Simulation summary

Y6MoO12 (R-3); r²SCAN; average on-site harmonic force constant for yttrium 239 N/m; average on-site harmonic force constant for molybdenum 474 N/m; average on-site harmonic force constant for oxygen 184 N/m
CuBe2GaTe4 (I-42m), electrons; HSE06+SOC; (PF/τ)_max (300 K, abs(S) ≥ 100 μV/K) 2.3 ×10¹⁰ W/(m K² s); (PF/τ)_max (600 K, abs(S) ≥ 100 μV/K) 6.2 ×10¹⁰ W/(m K² s); (PF/τ)_max (900 K, abs(S) ≥ 100 μV/K) 21 ×10¹⁰ W/(m K² s)